First-principles data

Ru (P63/mmc), adsorbed I* on the (0001) facet, unreconstructed, with the B step (close-packed, with a triangular microfacet), on the vicinal (01-19) surface with terraces 10.5 Å wide on average, between A and B steps in turn, one I per 8.1 Å of step, with I at the step, bonded to 1 Ru of the step's edge and 1 Ru of the terrace; DFT-PBEsol (remark: not checked against measurements; on a coarse k-mesh; may be a saddle); relative energy ΔE with respect to the preferred site at the step: 0.51 eV